Compound; Space group; Functional; Density [g/cm³]; Energy above competing phases [meV/atom]; Cohesive energy [eV/atom]; States at Fermi level [per eV per atom]
BiHg2Ba; Fm-3m; r2SCAN+rVV10; 10.18; 29; 2.13; 0.64